Simulation summary

According to r²SCAN, Mn2TiS4 [C2/m] has a vibrational free energy (50 K) of 38 meV/atom, a vibrational free energy (100 K) of 35 meV/atom, a vibrational free energy (200 K) of 20 meV/atom, a vibrational free energy (298 K) of -5 meV/atom, a vibrational free energy (600 K) of -125 meV/atom and a vibrational free energy (1000 K) of -341 meV/atom.

According to r²SCAN, Sr2PdSn2O8 [C2/m] has a vibrational free energy (50 K) of 64 meV/atom, a vibrational free energy (100 K) of 63 meV/atom, a vibrational free energy (200 K) of 53 meV/atom, a vibrational free energy (298 K) of 36 meV/atom, a vibrational free energy (600 K) of -52 meV/atom and a vibrational free energy (1000 K) of -225 meV/atom.

At the r²SCAN level, gadolinium cuprate [Cmce] shows a vibrational free energy (50 K) of 54 meV/atom, a vibrational free energy (100 K) of 52 meV/atom, a vibrational free energy (200 K) of 41 meV/atom, a vibrational free energy (298 K) of 21 meV/atom, a vibrational free energy (600 K) of -78 meV/atom and a vibrational free energy (1000 K) of -266 meV/atom.

At the r2SCAN+rVV10 level, selenium(IV) oxide [P212121] shows a vibrational free energy (50 K) of 66 meV/atom, a vibrational free energy (100 K) of 64 meV/atom, a vibrational free energy (200 K) of 52 meV/atom, a vibrational free energy (298 K) of 32 meV/atom, a vibrational free energy (600 K) of -65 meV/atom and a vibrational free energy (1000 K) of -248 meV/atom.